Calculated properties

- Cu1 Fe1 Zr6 (space group I4/mmm): r2SCAN net moment 0.00 μB/atom
- Cl4 F2 K2 V1 (space group C2/m): r²SCAN+U+rVV10 net moment 0.00 μB/atom
- Gd1 H1 S2 (space group P2$_1$/m): r2SCAN net moment 0.00 μB/atom
- Ca1 In3 La12 (space group P4/mmm): r2SCAN net moment 0.01 μB/atom